DFT results

r2SCAN run on YV6Sn2Ge4 in P6/mmm finished: cell volume per atom = 16 Å^3/atom
r²SCAN+U run on NpMo2O6 in P4_2/mnm finished: cell volume per atom = 13 Å^3/atom
r²SCAN+rVV10 run on Na2LaNdSe4 in P2/m finished: cell volume per atom = 27 Å^3/atom
r2SCAN run on Mg4Ga2Bi in I-4m2 finished: cell volume per atom = 23 Å^3/atom